With r2SCAN+rVV10, we obtain for Te2O5(100) on a TeO2(100) substrate a work of separation of 0.996 J/m², a shortest distance across of 1.94 Å and an interface dipole of 1.98 eV.
Calculations on PtP2(100) on a ZnSiAs2(100) substrate with r2SCAN+rVV10 yield a work of separation of 1.14 J/m², a shortest distance across of 2.41 Å and an interface dipole of 0.472 eV.
With r2SCAN, we obtain for intermetallic MnNi2 in Cmmm a bulk modulus of 176 GPa.
Calculations on In(110) on a VP(10-10) substrate with r2SCAN+rVV10 yield a work of separation of 1.30 J/m², a shortest distance across of 2.58 Å and a contact potential of -0.734 eV.
With r2SCAN+rVV10, we obtain for PdSi(011) on an InVO4(011) substrate a shortest distance across of 1.63 Å and an interface dipole of -1.17 eV.
With r2SCAN+rVV10 with HSE06 band edges, we obtain for a CaSe(100)/CuInSe2(110) junction a valence offset (film less substrate) of -0.382 eV and a conduction offset (film less substrate) of 1.72 eV.
Calculations on Sr(0001) on a NdCd(110) substrate with r2SCAN+rVV10 yield a work of separation of 1.19 J/m², a shortest distance across of 3.47 Å and a contact potential of -0.785 eV.
With r2SCAN+rVV10, we obtain for AlSb(110) on a BaZnOS(110) substrate a work of separation of 1.20 J/m², a shortest distance across of 1.72 Å and an interface dipole of 0.775 eV.
With r2SCAN+rVV10, for its lowest face, we obtain for Nb3Te4 (niobium telluride) in P63/m a surface energy of 0.66 J/m² and a work function of 4.21 eV.
Calculations on NbIr(110) on a cubic TaN(100) substrate with r2SCAN+rVV10 yield a work of separation of 3.77 J/m², a shortest distance across of 2.12 Å and a contact potential of 1.50 eV.
Calculations on disodium selenite (Na2SeO3) in P21/c with HSE06 yield a calculated least direct gap of 5.75 eV and a calculated band gap with spin-orbit coupling of 5.68 eV.
With r2SCAN+rVV10 with HSE06 band edges, we obtain for a Sm2O2Te(102)/cubic ZnS(100) junction (remark: 4f levels left out) a valence offset (film less substrate) of 1.18 eV and a conduction offset (film less substrate) of -0.201 eV.